First-principles data

compound & case & functional & remark & result \\
\hline
thermal ALD of CoSi on Co/Si-terminated CoSi(100) from CoCp(CO)2, then SiH3CH3 & doses: 10 Pa for 2 s then 100 Pa for 10 s, with 5 s purges & a mean-field microkinetic model on optB88-vdW//rev-vdW-DF2 (worse than guessing on published processes) & this model missed its lab check; growth from the precursor alone may be false; the model has no sink for the precursor's carbon, so any that stays limits growth; no growth of CoSi, with solid C favoured; that may be false, as this functional puts deposition too far uphill & net number of Co atoms deposited per unit area per cycle at 100 °C 0.00 atoms/nm²; net number of Si atoms deposited per unit area per cycle at 100 °C 0.00 atoms/nm²; net number of Co atoms deposited per unit area per cycle at 200 °C 0.00 atoms/nm²; net number of Si atoms deposited per unit area per cycle at 200 °C 0.00 atoms/nm² \\
amorphous InGaZnO4 with a surface OH density of 6.9 nm⁻² & C atom (in C8H25N4Zr; bonded to 3 H and N; one of 8 alike) of reacted Zr(NMe2)4 (turned into C8H25N4Zr (with H from the slab, on Ga and O)), adsorbed at an areal density of 0.86/nm² & r²SCAN+rVV10 & one small patch, and a learned potential made the glass; the surface is metastable, as it has a lower form; other products may be lower & minimum C–H bond length 1.09 Å; length of the longest carbon–hydrogen bond 1.10 Å; bond distance R(C–N) 1.48 Å; z coordinate relative to the highest non-hydrogen atom of the slab without adsorbate 1.1 Å \\